Computed values

Formula; Case; Method; Remark; Passivation reaction energy at the midgap Fermi level of amorphous InGaZnO₄, chemical potential set by F₂ molecules (negative if exothermic) [eV]; Passivation energy relative to HF less 1/2 H₂, E_F at midgap of amorphous InGaZnO₄ (negative if exothermic) [eV]
V_O with added F near the a-SiO₂/a-InGaZnO₄ interface (model 2); 0.5 Å into the a-InGaZnO₄ from interface 1; HSE06; "one site in one model; includes a wider rearrangement of the stack; a lower structure may be missing; not checked against measurements"; -3.65; -0.75